Computed values

r2SCAN+rVV10 run on FeB-type YCu finished: density = 5.97 g/cm^3, formation energy ΔEcp relative to the most competing phases = -38 meV per atom, cohesive energy (E_coh) = 4.47 eV per atom, total DOS at the Fermi energy = 0.60 per eV per atom
r2SCAN+rVV10 run on rhombohedral Y₄Sb₃S (R3̄m) finished: B0 = 71 GPa
r2SCAN, for the best-conducting or the mean polarisation run on tetragonal scandium titanium nitride Sc₄TiN₅ (I4/m) finished: energy ħω_pl of the lowest plasma resonance (highest-conductivity or mean polarisation) = 1.46 eV
r2SCAN, with independent particles run on NiAs-type CuSn finished: film extinction coefficient at 193 nm = 2.02, Re(ñ) of the film at 193 nm = 0.79
DFT (r2SCAN) run on ilmenite cadmium metastannate finished: highest directional κL at 300 K (r2SCAN+vdW) = 9.16 W/(m·K)
DFT (r2SCAN) run on tetragonal intermetallic MnZn₂ (I4₁/amd) finished: density = 7.39 g/cm^3, formation energy ΔEcp relative to the most competing phases = 20 meV per atom, cohesive energy (E_coh) = 2.14 eV per atom, total DOS at the Fermi energy = 0.54 per eV per atom
DFT (r2SCAN) run on orthorhombic intermetallic Fe₂Ni₅Ga (Fmmm) finished: density = 8.82 g/cm^3, formation energy ΔEcp relative to the most competing phases = 30 meV per atom, cohesive energy (E_coh) = 4.60 eV per atom, total DOS at the Fermi energy = 0.61 per eV per atom
DFT (r2SCAN) run on monoclinic OsSbSe (P2₁/c) finished: enthalpy of formation = -0.2 eV per atom